tetragonal ordered Cs<sub>1.5</sub>Rb<sub>0.5</sub>S (space group P-4m2) was studied in DFT-LDA, where its E<sub>f</sub> equals -1.12 eV/atom.